HISS gives Pt on Si's site near the interface of Si4O5N2 on Si(001) (3.4 Å into the Si from interface 1) (remark: one site in one model; one charge is only metastable) a trap energy E_T − E_V for the +2/+1 transition, referenced to the Si valence band of -0.25 eV and a trap energy E_T − E_V for the -1/-2 transition, referenced to the Si valence band of 1.54 eV.